Computed values

gaseous GaH2Ph⁻, doublet, anion of: dihydrido(phenyl)gallium / ωB97X-D3(BJ) / zero-point energy correction: 2.775 eV
gaseous Zr(iPr)Cl3⁺, doublet, cation of: trichloro(isopropyl)zirconium / ωB97X-D3(BJ) / zero-point energy correction: 2.585 eV
gaseous SiCl(NH3)⁻, triplet, in loosely held pieces, anion of: amminechlorosilicon / ωB97X-D3(BJ) / zero-point energy correction: 1.001 eV / lowest harmonic wavenumber ν̃_min: 68 cm⁻¹ / maximum harmonic vibrational wavenumber: 3590 cm⁻¹
gaseous GeFCl2, name: dichlorofluorogermyl radical / ωB97X-D3(BJ) / zero-point energy correction: 0.130 eV
gaseous Ga(PH3)⁺, singlet, cation of: (phosphine)gallium / ωB97X-D3(BJ) / zero-point energy correction: 0.711 eV / lowest harmonic wavenumber ν̃_min: 180 cm⁻¹ / maximum harmonic vibrational wavenumber: 2532 cm⁻¹
gaseous Rh(Me-amd)(CO)⁺, doublet, cation of: carbonyl(N,N'-dimethylacetamidinato)rhodium / ωB97X-D3(BJ) / zero-point energy correction: 3.817 eV
gaseous ZrCl2(OMe)2⁻, doublet, anion of: dichlorodimethoxozirconium / ωB97X-D3(BJ) / zero-point energy correction: 2.290 eV
gaseous PO2I, name: iododioxophosphorus / ωB97X-D3(BJ) / zero-point energy correction: 0.252 eV
gaseous InCl3(py), name: trichloro(pyridine)indium / ωB97X-D3(BJ) / zero-point energy correction: 2.596 eV
gaseous SrCp, name: (cyclopentadienyl)strontium / ωB97X-D3(BJ) / zero-point energy correction: 2.272 eV
gaseous B(SH)2⁺, singlet, cation of: bis(sulfanyl)boron / ωB97X-D3(BJ) / zero-point energy correction: 0.606 eV / lowest harmonic wavenumber ν̃_min: 274 cm⁻¹ / maximum harmonic vibrational wavenumber: 2666 cm⁻¹
gaseous SiF3(NCO), name: trifluoro(isocyanato)silane / ωB97X-D3(BJ) / zero-point energy correction: 0.651 eV / lowest harmonic wavenumber ν̃_min: 23 cm⁻¹ / maximum harmonic vibrational wavenumber: 2416 cm⁻¹
gaseous PtI3⁻, singlet, anion of: platinum triiodide / ωB97X-D3(BJ) / zero-point energy correction: 0.049 eV
gaseous LaCl2(NEtMe)⁺, doublet, cation of: dichloro(ethylmethylamido)lanthanum / ωB97X-D3(BJ) / zero-point energy correction: 3.017 eV
gaseous SiF(SH)⁻, doublet, anion of: fluoro(sulfanyl)silicon / ωB97X-D3(BJ) / zero-point energy correction: 0.294 eV
gaseous InH(NMe3)⁺, doublet, cation of: hydrido(trimethylamine)indium / ωB97X-D3(BJ) / zero-point energy correction: 3.491 eV
gaseous GeBr3⁺, singlet, cation of: tribromogermyl radical / ωB97X-D3(BJ) / zero-point energy correction: 0.088 eV
gaseous GaCl2(NH2)⁺, doublet, cation of: amidodichlorogallium / ωB97X-D3(BJ) / zero-point energy correction: 0.731 eV / lowest harmonic wavenumber ν̃_min: 122 cm⁻¹ / maximum harmonic vibrational wavenumber: 3535 cm⁻¹
gaseous RhOI2⁻, triplet, anion of: diiodooxorhodium / ωB97X-D3(BJ) / zero-point energy correction: 0.099 eV
gaseous RuCl3, name: ruthenium trichloride / ωB97X-D3(BJ) / zero-point energy correction: 0.096 eV
gaseous InBr3(NHMe2)⁺, doublet, in loosely held pieces, cation of: tribromo(dimethylamine)indium / ωB97X-D3(BJ) / zero-point energy correction: 2.560 eV
gaseous HfEtCl3, name: trichloro(ethyl)hafnium / ωB97X-D3(BJ) / zero-point energy correction: 1.838 eV
gaseous ZnEt(OtBu)⁺, doublet, cation of: (tert-butoxo)(ethyl)zinc / ωB97X-D3(BJ) / zero-point energy correction: 5.157 eV
gaseous AlH2(NMe2), name: (dimethylamido)dihydridoaluminium / ωB97X-D3(BJ) / zero-point energy correction: 2.630 eV
gaseous ZnCl2(OH2), name: aquadichlorozinc / ωB97X-D3(BJ) / zero-point energy correction: 0.734 eV / lowest harmonic wavenumber ν̃_min: 71 cm⁻¹ / maximum harmonic vibrational wavenumber: 3929 cm⁻¹
gaseous Sn(iPr)(NMe2)3⁻, doublet, anion of: tris(dimethylamido)(isopropyl)tin / ωB97X-D3(BJ) / zero-point energy correction: 9.150 eV
gaseous NiF(dmap)⁺, doublet, cation of: (1-dimethylamino-2-propoxo)fluoronickel / ωB97X-D3(BJ) / zero-point energy correction: 4.853 eV
gaseous SiCl(OEt)⁺, doublet, cation of: chloro(ethoxo)silicon / ωB97X-D3(BJ) / zero-point energy correction: 1.989 eV
gaseous ZnCl(hfac), name: chloro(hexafluoroacetylacetonato)zinc / ωB97X-D3(BJ) / zero-point energy correction: 1.885 eV
gaseous Ga(O)Me⁺, doublet, cation of: methyloxogallium / ωB97X-D3(BJ) / zero-point energy correction: 1.009 eV / lowest harmonic wavenumber ν̃_min: 148 cm⁻¹ / maximum harmonic vibrational wavenumber: 3154 cm⁻¹
gaseous PCl2(NEt2)⁻, doublet, anion of: dichloro(diethylamino)phosphine / ωB97X-D3(BJ) / zero-point energy correction: 3.871 eV
gaseous TiOCl2⁺, doublet, cation of: dichlorooxotitanium / ωB97X-D3(BJ) / zero-point energy correction: 0.157 eV